crystal	symmetry	case	theory	remark	result
Pb3Te2Br2	C2/m	+0.75% biaxial strain in the (001) plane	DFT-r2SCAN	-	a-axis lattice constant 15.28 Å; length of lattice vector b 4.613 Å; c-axis lattice parameter 7.948 Å; mass density 6.336 g cm⁻³; mean NN distance 3.082 Å; distance from lead to the closest atom in its first coordination shell 3.048 Å
In2GaBP4	P1, No. 1	-	DFT-r2SCAN	-	energy relative to the Pmm2 ordering -13.29 meV atom⁻¹
NbAg4	C2/m, No. 12	in the VAg4 lattice	DFT-PBEsol	-	computed E_g 0.00 eV
Ru3Ni2Cu	P4mm, No. 99	(001)-plane biaxial strain: -2.25%	DFT-r2SCAN	-	strain perpendicular to the (001) plane 3.107 %
SrRuFeO6	P-31m, No. 162	-	DFT-r2SCAN	not the ground state	mass density 4.818 g cm⁻³; mean NN distance 1.953 Å; a-axis lattice constant 5.068 Å; c-axis lattice parameter 10.55 Å
Ti4IrCo	P4/mmm	+1.2% shear strain between [100] and [001]	AM05+SOC	doubtful: the run may have ended in a false, metastable or unconverged electronic or spin state	largest atomic spin magnetic moment 0.081 μB; maximum absolute local orbital moment 0.005 μB
C2H4N2S2	P21/c, No. 14	external pressure of 3 GPa	DFT (LDA)	doubtful	conduction-band effective mass 1.46 m₀
hafnium silicate	Cmmm, No. 65	+2.4% biaxial strain parallel to (010), zero out-of-plane strain	DFT (LDA)	-	conduction-band effective mass 0.48 m₀
Hf3Fe	P4/mmm	-	MACE-MPA-0 (machine-learned potential)	without LO-TO splitting	ω_max(Γ) 147 cm-1
K2CaPbI6	Fm-3m, No. 225	in the K2CaPbBr6 lattice	DFT-r2SCAN	-	threshold energy for strong absorption (10 per micrometer) 3.812 eV; reflectance (589 nm) 14.47 %; RI at 589 nm 2.228; 589 nm extinction coefficient 0.000; RI at 193 nm 1.971; 193 nm extinction coefficient 1.365
TaRu5Al4	P4/mmm, No. 123	-	DFT-PBEsol	-	computed E_g 0.00 eV
Cs2CrF5	P4/mmm	on the lattice of Cs2MoF5	DFT-r2SCAN	-	net magnetic moment μ 0.00 μ_B/atom
ordered HfSe1.75Te0.25	P3m1, No. 156	(0001)-plane biaxial strain: -4.5%	DFT (LDA)	-	computed E_g 0.00 eV
Fr3RbBrCl3	Amm2, No. 38	-	DFT-r2SCAN	-	conduction-band effective mass 0.38 m₀
CrAl4	I4/m, No. 87	-	DFT-r2SCAN	doubtful: it relaxed to a cell whose proportions differ from the given one's by over 8%	volume per atom 14.9 Å³/atom
SrBi2O4	C2/m, No. 12	(100)-plane biaxial strain: -2%	MACE-MPA-0+D3(BJ) (machine-learned potential)	-	E_strained − E_unstrained 4.002 meV atom⁻¹; half-trace of the in-plane stress tensor (compression negative) -1.781 GPa